Calculated properties

Crystal, Space group, Theory, Remark, Formation energy [eV/atom]
Ni5Cu, Cm, MACE-MPA-0 (machine-learned potential), -, 0.03
NbZrB4, No. 71, DFT-PBEsol, -, -0.95
SnSiO4, No. 30, SevenNet-0+D3(BJ) (machine-learned potential), doubtful: it relaxed to a cell whose proportions differ from the given one's by over 8%, -2.14
HfGeSi2N4O2, No. 1, MACE-MPA-0 (machine-learned potential), -, -1.49